DFT results

Q: What does r2SCAN give for Sc3Ag2Al (Cmmm)?
A: The ωp is 3.89 eV, the root-mean-square Fermi velocity is 3.95 ×10⁵ m/s, the bulk resistivity × electron mean free path is 13.7 ×10⁻¹⁶ Ω m², the ħω_p,min is 3.78 eV, the plasma frequency along the direction where it is highest is 4.01 eV and the ρ × λ (best axis) is 12.7 ×10⁻¹⁶ Ω m².

Task: estimate the r2SCAN result for TaNbCrFe (F-43m).
Answer: ωp 3.56 eV, root-mean-square Fermi velocity 4.30 ×10⁵ m/s and bulk resistivity × electron mean free path 18.4 ×10⁻¹⁶ Ω m²

Task: estimate the r2SCAN result for TiPdPtCu (F-43m).
Answer: ωp 5.14 eV, root-mean-square Fermi velocity 4.95 ×10⁵ m/s and bulk resistivity × electron mean free path 9.40 ×10⁻¹⁶ Ω m²

Task: estimate the r2SCAN result for ordered Ba0.5Ca0.5Mg (P4/mmm).
Answer: ωp 3.81 eV, root-mean-square Fermi velocity 5.12 ×10⁵ m/s, bulk resistivity × electron mean free path 18.7 ×10⁻¹⁶ Ω m², ħω_p,min 3.48 eV, plasma frequency along the direction where it is highest 3.96 eV and ρ × λ (best axis) 17.8 ×10⁻¹⁶ Ω m²

Q: What does r2SCAN give for BaAg2In (R-3m)?
A: The ωp is 4.77 eV, the root-mean-square Fermi velocity is 7.23 ×10⁵ m/s, the bulk resistivity × electron mean free path is 18.3 ×10⁻¹⁶ Ω m², the ħω_p,min is 2.21 eV, the plasma frequency along the direction where it is highest is 5.63 eV and the ρ × λ (best axis) is 13.8 ×10⁻¹⁶ Ω m².

Q: What does r2SCAN give for Ba3Pd2Sn7 (Cmmm)?
A: The ωp is 3.99 eV, the root-mean-square Fermi velocity is 5.70 ×10⁵ m/s, the bulk resistivity × electron mean free path is 18.5 ×10⁻¹⁶ Ω m², the ħω_p,min is 2.51 eV, the plasma frequency along the direction where it is highest is 4.57 eV and the ρ × λ (best axis) is 14.3 ×10⁻¹⁶ Ω m².

Q: What does r2SCAN give for NiCuZn5 (P4/mmm)?
A: The ωp is 8.03 eV, the root-mean-square Fermi velocity is 9.90 ×10⁵ m/s, the bulk resistivity × electron mean free path is 7.97 ×10⁻¹⁶ Ω m², the ħω_p,min is 7.60 eV, the plasma frequency along the direction where it is highest is 8.24 eV and the ρ × λ (best axis) is 7.68 ×10⁻¹⁶ Ω m².

Task: estimate the r2SCAN result for BaAu2Ge2 (P4/nmm).
Answer: ωp 4.60 eV, root-mean-square Fermi velocity 6.60 ×10⁵ m/s, bulk resistivity × electron mean free path 16.2 ×10⁻¹⁶ Ω m², ħω_p,min 3.19 eV, plasma frequency along the direction where it is highest 5.16 eV and ρ × λ (best axis) 12.7 ×10⁻¹⁶ Ω m²

Task: estimate the r2SCAN result for Ba2SrIn3 (Cmmm).
Answer: ωp 3.93 eV, root-mean-square Fermi velocity 6.35 ×10⁵ m/s, bulk resistivity × electron mean free path 21.2 ×10⁻¹⁶ Ω m², ħω_p,min 3.06 eV, plasma frequency along the direction where it is highest 4.40 eV and ρ × λ (best axis) 16.5 ×10⁻¹⁶ Ω m²

Q: What does r2SCAN give for Zr5GaSb3 (P6_3/mcm)?
A: The ωp is 2.09 eV, the root-mean-square Fermi velocity is 3.23 ×10⁵ m/s, the bulk resistivity × electron mean free path is 40.5 ×10⁻¹⁶ Ω m², the ħω_p,min is 2.07 eV, the plasma frequency along the direction where it is highest is 2.10 eV and the ρ × λ (best axis) is 40.2 ×10⁻¹⁶ Ω m².

Q: What does r2SCAN give for La2CoAgC (P4/mmm)?
A: The ωp is 2.67 eV, the root-mean-square Fermi velocity is 3.61 ×10⁵ m/s, the bulk resistivity × electron mean free path is 27.3 ×10⁻¹⁶ Ω m², the ħω_p,min is 2.60 eV, the plasma frequency along the direction where it is highest is 2.70 eV and the ρ × λ (best axis) is 26.7 ×10⁻¹⁶ Ω m².

Task: estimate the r2SCAN result for TaPd3Au2 (Cmmm).
Answer: ωp 3.25 eV, root-mean-square Fermi velocity 4.44 ×10⁵ m/s, bulk resistivity × electron mean free path 23.8 ×10⁻¹⁶ Ω m², ħω_p,min 2.42 eV, plasma frequency along the direction where it is highest 4.01 eV and ρ × λ (best axis) 18.5 ×10⁻¹⁶ Ω m²

Task: estimate the r2SCAN result for Hf2PtGa2 (P4/mbm).
Answer: ωp 2.45 eV, root-mean-square Fermi velocity 3.48 ×10⁵ m/s, bulk resistivity × electron mean free path 31.5 ×10⁻¹⁶ Ω m², ħω_p,min 2.08 eV, plasma frequency along the direction where it is highest 3.07 eV and ρ × λ (best axis) 21.8 ×10⁻¹⁶ Ω m²

Q: What does r2SCAN give for CaPd8Cu4 (I4/mmm)?
A: The ωp is 3.68 eV, the root-mean-square Fermi velocity is 3.45 ×10⁵ m/s, the bulk resistivity × electron mean free path is 14.8 ×10⁻¹⁶ Ω m², the ħω_p,min is 3.64 eV, the plasma frequency along the direction where it is highest is 3.76 eV and the ρ × λ (best axis) is 13.4 ×10⁻¹⁶ Ω m².

Task: estimate the r2SCAN result for TiAgIn2 (P4/mmm).
Answer: ωp 3.24 eV, root-mean-square Fermi velocity 4.24 ×10⁵ m/s, bulk resistivity × electron mean free path 21.6 ×10⁻¹⁶ Ω m², ħω_p,min 3.14 eV, plasma frequency along the direction where it is highest 3.29 eV and ρ × λ (best axis) 21.0 ×10⁻¹⁶ Ω m²

Task: estimate the r2SCAN result for Zr2CrZn16 (R3m).
Answer: ωp 3.34 eV, root-mean-square Fermi velocity 5.20 ×10⁵ m/s, bulk resistivity × electron mean free path 24.4 ×10⁻¹⁶ Ω m², ħω_p,min 3.27 eV, plasma frequency along the direction where it is highest 3.47 eV and ρ × λ (best axis) 24.2 ×10⁻¹⁶ Ω m²